Calculated properties

compound & symmetry & theory & near-Fermi-level density of states (DOS, window half-width ≈ 0.2 eV) [states/eV per atom] \\
\hline
Sc$_{2}$PdGa$_{3}$ & P3m1 & OFR2 & 0.555 \\